Computed values

| Formula | Symmetry | System | Functional | Remark | Result |
|---|---|---|---|---|---|
| O vacancy holding two H in amorphous In-Ga-Zn oxide (In:Ga:Zn = 1:2:1) | - | - | HISS | a learned potential made the glass; not checked against measurements; a larger cell would probably lower r2SCAN's barrier at some sites | H2 formation barrier standard deviation over sites (lowest single hop from two metal-bound H, defect charge 0) 0.26 eV |
| gas-phase reaction SiH3(OtBu) → SiH2 + tBuOH | - | - | ωB97M(2)//PBE0-D3(BJ) | not checked against measurements | ΔH_rxn at 298 K 311.1 kJ/mol |
| aqueous cleavage of the Si-O bond of Si(OH)-O at a corner of the prism Si6O9, on the edge between its two triangles, whose other corners bear H (a cluster model of SiO2) by HF with H3O⁺ | - | 3 further explicit waters, etchant at 1 mol/L, its parts already together, a second alternative to the lowest path found, associative path | PBE0-D3(BJ)/SMD//B3LYP-D4 | this method missed its lab check | ΔG‡(25 °C, largest rise from reactants or any earlier minimum) 78.6 kJ/mol |
| surface reaction Zn(C2H5)_ad → Zn_ad + C2H5_ad on Ni(111) | - | - | RPBE//rev-vdW-DF2 | this method puts whole depositions too far uphill | energy change of the surface reaction, each species adsorbed on its own 0.61 eV |
| gas-phase reaction Si(NEt2)4 + H2S → Si(NEt2)3(SH) + HNEt2 | - | - | ωB97M(2)//PBE0-D3(BJ) | not checked against measurements; the barrier from the reactants' complex may be much higher | single-step enthalpy barrier at 298 K from separated reactants 177.7 kJ/mol |
| 2H-WS2 | P63/mmc | Sn on S's site | r2SCAN+rVV10 | this charge state isn't settled | Bader charge on Sn for defect charge state q = 0 0.58 e |
| gas-phase dissociation CH2Ph⁺ → Ph + CH2⁺ | - | parent molecule: benzyl radical | ωB97M-V//ωB97X-D3(BJ) | not checked against measurements | D(0 K) 8.41 eV |
| disordered RuO2/Ru(0001) with 3.8 OH nm⁻², a stand-in for ruthenium's native oxide | - | reaction [C4H9S]* + Ru(tmm)(CO)3 → [C4H9S]Ru(tmm)(CO)2* + CO (Ru(tmm)(CO)3 = tricarbonyl(trimethylenemethane)ruthenium) at a full inhibitor layer of butanethiol (bound by BuSH + OH* → C4H9S* + H2O; 3.8 per nm²), 1.57 nm² slab cell, gas phase at 10 Pa | transition-state theory on r2SCAN+rVV10 | not checked against measurements; one patch of a glass that a learned potential made; with estimated vibrations | log10 of the net turnover frequency in s⁻¹ at 150 °C, neglecting competing reactions -17.6; log10 of the net turnover frequency in s⁻¹ at 250 °C, neglecting competing reactions -14.4; log10 of the net turnover frequency in s⁻¹ at 350 °C, neglecting competing reactions -12.3 |
| aqueous-phase scission of the Si-O linkage by HF with H3O⁺ in the Si(CH3)2F-OSiH3 cluster representing a low-κ organosilicate dielectric | - | direct reaction with 1 M pre-associated etchant without forming an adduct, 3 extra explicit solvent waters | B3LYP-D4/C-PCM | this method missed its lab check; a lower path may exist | Gibbs free energy at 25 °C of the upper point relative to the lower point (points taken from the ωB97M-V barrier) 96.3 kJ/mol |
| NiAl(110)/O-terminated α-quartz SiO2(0001) coincidence interface with S substituted on Al sites | - | most open Al site, solute density 1/1.74 nm⁻², coincidence cell 15:8, twist 30°, ε(SiO2) = 2.9%, 0.8% | r²SCAN | not checked against measurements; an idealized interface, with no sites tried inside the SiO2; the partner has distorted; a lower, rearranged form isn't counted; the solute relaxes over 1 Å off that site | segregation energy relative to a substitutional site in bulk NiAl (negative = favorable segregation) -2.46 eV |
| amorphous InGaZnO4 with an amorphous SiO2 overlayer | - | Zn atom (bonded to 4 O at 1.91 to 2.10 Å; 2.7 Å from the defect's centre; 0.4 Å into the amorphous InGaZnO4 from the interface) at an O vacancy with added 2 H (charge +4; 0.8 Å into the amorphous SiO2 from the interface) in a stack | r2SCAN ΔSCF on HSE06 geometries | atoms' shifts narrowly missed their lab check; one small model of the interface; includes a wider rearrangement of the stack; the passivant doesn't stay bonded at the defect | Zn 2p core-level shift relative to the same atom in the defect-free structure 1.21 eV |
| one bismuth atom on free-standing monolayer 1H-WSe2 with oxygen in place of one selenium of the upper face | - | - | r2SCAN+rVV10 | not checked against measurements; assumes that the spin changes freely | E_a for penetration of the sheet from above, from the landing site 6.29 eV; E_a for penetration of the sheet from below, from the landing site 6.13 eV |
| amorphous indium gallium zinc oxide with an atomic ratio of In:Ga:Zn = 2:1:3 | - | O atom (bonded to 2 In and 1 Ga; 2.88 Å from the defect) at an O vacancy holding one H (charge -1; as H on metal; the missing O was bonded to 2 In, 1 Ga and 1 Zn; nearest metals In at 2.1 Å, Zn at 2.1 Å, Ga at 2.1 Å, In at 2.2 Å and Zn at 3.3 Å) | r²SCAN | not checked against measurements; a learned potential made the glass; metals trap two of the electrons, and in HSE06 such forms are almost never as stable as charge +1; includes a lasting rearrangement of the glass; without the cell's charged background, about 0.2 eV higher per unit of positive charge; with the core hole its sign may differ | O 1s XPS binding energy shift (initial-state approximation) referenced to the mean of all O sites in the defect-free film -0.21 eV; ΔE_B(O 1s, initial state) with respect to the same site in the defect-free cell 0.16 eV |
| amorphous Si3N4 with 4.3×10¹⁴ cm⁻² NH2 and 4.3×10¹⁴ cm⁻² NH | - | reaction N-H* + Ru(EtCp)2 → N-Ru(EtCp)* + EtCpH (Ru(EtCp)2 = bis(ethylcyclopentadienyl)ruthenium) at a full inhibitor layer of butyltrihydroxysilane (bound by Si(nBu)(OH)3 + NH2* → SiC4H11O3* + NH3; 3.4 per nm²), less one molecule per cell,, 1.16 nm² slab cell, gas phase at 10 Pa | transition-state theory on HSE06-D3(BJ)//r2SCAN+rVV10 | not checked against measurements; an unconfirmed saddle; its edge-sharing tetrahedra may be unusually reactive; one patch of a glass that a learned potential made; the reference layer relaxed to a lower form; the separated products may be too high; the slab has a lower form; with estimated vibrations | log10 of the net turnover frequency in s⁻¹ at 150 °C, neglecting competing reactions -32.1; log10 of the net turnover frequency in s⁻¹ at 250 °C, neglecting competing reactions -26.0; log10 of the net turnover frequency in s⁻¹ at 350 °C, neglecting competing reactions -22.0 |
| gaseous Zr(iPr)(OMe)3 | - | name: isopropyltrimethoxozirconium | ωB97M-V//ωB97X-D3(BJ) | - | ΔE for cation relaxation from the neutral equilibrium structure -0.81 eV |
| amorphous InGaZnO4 | - | O atom (bonded to 2 In and 1 Ga at 1.87 to 2.14 Å), defect-free, quenched sample 1 | r2SCAN with semicore states | such values missed their lab check; a learned potential made the glass | ¹⁷O QCC (C_Q) 5.91 MHz |
| Y2Si2O7 glass | - | reaction Si-O + H2O → Si-OH + H-O of one molecule with one Si-O bond, one representative site: d(Si–O) = 1.64 Å, attacked Si neighbors 4 O, leaving O neighbors 1 Si + 2 Y, ∠Si–O–X = 97°, 124° from this bond | r2SCAN+rVV10 | a learned potential made the glass; other bonds change too | change in zero-point energy on forming the prereaction complex from the gas-phase molecule and the empty glass 0.14 eV; zero-point vibrational energy correction to the reaction energy (isolated molecule and bare glass as reactants) 0.11 eV |
| Al2O3/Al0.25Ga0.75N(0001) stack | - | Al atom (bonded to 2 O at 1.78 to 1.87 Å and 2 N at 1.79 to 1.85 Å; 1.7 Å from the defect's centre; 0.7 Å into the amorphous Al2O3 from the interface at the N face (000-1) of Al0.25Ga0.75N) at an O vacancy (charge 0; 1.1 Å into the amorphous Al2O3 from the interface at the N face (000-1) of Al0.25Ga0.75N) in a stack | PBEsol ΔSCF on HSE06 geometries | atoms' shifts narrowly missed their lab check; one small model of the interface; the glass has partly ordered; atoms move off their sites; the frozen core made Al's shifts 12% off in test molecules; includes this model's interface dipole | Al 2p binding energy minus its average over interior sites of the Al0.25Ga0.75N without the defect 0.12 eV; Al 2p ΔBE (initial-state part, ref. mean BE inside Al0.25Ga0.75N without the defect) -0.16 eV; final-state contribution to the Al 2p binding-energy shift relative to the mean line inside defect-free Al0.25Ga0.75N 0.28 eV |
| TiC(311) surface | Fm-3m, #225 | relaxed 1×1 slab, thickness 15.7 Å, interlayer spacing at the cut 0.65 Å, one side C-terminated and the other Ti-terminated | r²SCAN | may depend on the slab's thickness; r2SCAN probably overstates the clean faces' magnetism | work function φ (on the side cut with C outermost) 3.9 eV; work function φ (on the side cut with Ti outermost) 3.3 eV |
| dimerized (100) surface of Si0.5Ge0.5 with (2×1) periodicity and one hydrogen atom adsorbed on each dimer atom | - | S atom (in ClOS; bonded to O and Cl) of reacted SOCl2 (split into ClOS (on Si) and Cl (on Ge)), adsorption density 0.82 nm⁻² | r2SCAN ΔSCF on r2SCAN+rVV10 geometries | not checked against measurements; one random arrangement of the alloy; other products may be lower | initial-state part of the S 2p3/2 shift (relative to S bonded to O and 2 Cl in gaseous SOCl2) -3.01 eV |
| the reaction CCCHCHCHCHCHO* → CHCHCHCHCHCC* + O* on Cu(111) | - | - | RPBE//rev-vdW-DF2 | not checked against measurements | energy change of the surface reaction, each species adsorbed on its own 0.59 eV |
| α-cristobalite SiO2(101) at a surface fluorine density of 4.9 nm⁻² | - | ligand transfer F* + AlCl2(CH3) → Cl* + AlFCl(CH3), which hands Cl to a top Si atom (originally bonded to 3 O and 1 F), surface unit cell of 1.63 nm² | ωB97M-V//r2SCAN+rVV10 | not checked against measurements | adsorption energy before reaction (negative if bound) -0.68 eV; energy of the separated products relative to the separated reactants 0.26 eV; reaction energy from the separated reactants to the adsorbed products, before desorption -0.06 eV; ΔE_des of the gaseous product 0.32 eV |
| the gas-phase reaction Sn(OEt)4 + H2S → Sn(OEt)3(SH) + EtOH | - | - | PBE0-D3(BJ) | not checked against measurements | ΔH_rxn at 298 K -41.6 kJ/mol; molar reaction entropy Δ_rS_m at 298 K and 1 bar 31 J/(mol K) |
| BuOH adsorbed on Ru(0001), with a full layer of H in fcc hollows | - | coverage 0.99 per nm², intact | r2SCAN+rVV10 | not checked against measurements | adsorption energy (negative if bound) -0.56 eV |